DFT results

LAK on r2SCAN geometries run on amorphous InGaZnO4 of low density (4.75 g/cm³), O atom (neighbours Ga at 1.80 Å (which has 4 O), In at 2.16 Å (5 O), In at 2.25 Å (4 O); 3.26 Å from the defect) at an O vacancy (charge +1; the missing O was bonded to 1 In and 2 Zn; nearest metals In at 1.9 Å, Zn at 2.4 Å, Zn at 2.7 Å, Ga at 3.2 Å and Ga at 3.4 Å) (remark: a learned potential made the glass; this form is never the stable one in HSE06) finished: site-projected s spin magnetisation (PAW sphere) = 0.007 electrons, p-orbital spin population in the atom's PAW sphere = 0.055 electrons